We ran PET-MAD-S 1.6 (machine-learned potential) on rhombohedral ZrSn3S6Se2 (R-3m, No. 166) (remark: without LO-TO splitting) and found that its highest phonon wavenumber at q = 0 (without LO–TO splitting) is 329 cm-1.
When orthorhombic Zr2ZnIn (Pmmm, No. 47) is calculated with DFT-PBEsol, the ΔHf is -0.32 eV/atom.